DFT results

With r²SCAN, we obtain for Cd5SSe2Te2 (Imm2) a volume of 30.6 Å³ per atom.

Calculations on a 2D slab of HfS2TaTe2 (in-plane strain: +0.5%, biaxial) with r²SCAN yield a density of states within about 0.2 eV of the Fermi level of 0.467 states/eV per atom, an energy relative to the unstrained cell of 0.352 meV/atom and a mean in-plane stress, positive in tension of 0.430 N/m.

With PBE, we obtain for C2HfTa (P-6m2) a volume of 13.9 Å³ per atom.

With PBE, we obtain for BiSe4Ta (I41/amd) a density of 3.173 g/cm³, a mean distance to the nearest neighbour of 2.488 Å, a lattice constant a of 14.43 Å, a lattice constant c of 7.098 Å and a shortest distance from Bi to another atom of 2.825 Å.

Calculations on CoMoRuTi (Pmmm) with PBE yield a density of states within about 0.2 eV of the Fermi level of 1.306 states/eV per atom and a mean Fermi velocity of 3.532 10⁵ m/s.

With PET-OMat-S+D3(BJ) (machine-learned potential), we obtain for Ga3AsSb2 (I-4m2) (+1.5% biaxial strain in the (001) plane) an energy relative to the unstrained cell of 3.200 meV/atom and a mean in-plane stress, positive in tension of 1.240 GPa.

With r²SCAN, we obtain for ScCu2InO4 (P-3m1) (+2% biaxial strain in the (0001) plane) an energy relative to the unstrained cell of 6.973 meV/atom and a mean in-plane stress, positive in tension of 4.123 GPa.

Calculations on BiNaO6SnTi (R3) with PBEsol yield a calculated smallest direct gap of 2.502 eV.

With PBE, we obtain for Ta5WC6 (Cmmm) a density of states within about 0.4 eV of the Fermi level of 0.348 states/eV per atom.

With HSE06@PBE, we obtain for In4SSe2Te (P3m1) (uniaxially strained by -2.4% along [1-100]) a calculated smallest direct gap of 0.667 eV.

Calculations on NbP2Ta (Imm2) (biaxial ε∥ = -2.4%, (010) plane) with PBE yield a longest distance from Ta to its first shell of neighbours of 2.529 Å and a strain normal to the (010) plane of 2.170 %.

With PBEsol, we obtain for Ga3O6Sc (Cm) a density of 5.508 g/cm³, a mean distance to the nearest neighbour of 1.922 Å, a lattice constant a of 11.13 Å, a lattice constant b of 3.050 Å, a lattice constant c of 6.461 Å and a β of the conventional cell of 105.7 °.

Calculations on AsHg6P (P-6m2) with PBE yield a density of states within about 0.2 eV of the Fermi level of 0.422 states/eV per atom.

Calculations on Al4Cu3NiTi4 (Pm) (+1.5% (001) biaxial strain, out-of-plane dimension fixed) with PBE yield a mean distance to the nearest neighbour of 2.574 Å, a shortest distance from Cu to its first shell of neighbours of 2.426 Å and a longest distance from Cu to its first shell of neighbours of 2.944 Å.

With HSE06, we obtain for lithium scandate (LiScO2) (P41212) a calculated smallest direct gap of 5.908 eV.

With PBE+D3(BJ), we obtain for AlI2Ti5 (I4/mmm) (uniaxially strained by -1% along [001]) (remark: doubtful: the average over energy may be far from the value at the Fermi level itself, and can even change the other way) a density of states within about 0.2 eV of the Fermi level of 1.018 states/eV per atom.